Computed values

LAK on r²SCAN geometries run on a-InGaZnO4 obtained at a quenching rate of 270 K ps⁻¹, O atom (bonded to 2 In and 2 Ga at 1.88 to 2.35 Å), pristine, quenched model 6 (remark: such values missed their lab check; a learned potential made the glass) finished: nuclear quadrupole coupling constant C_Q of ¹⁷O = 3.25 MHz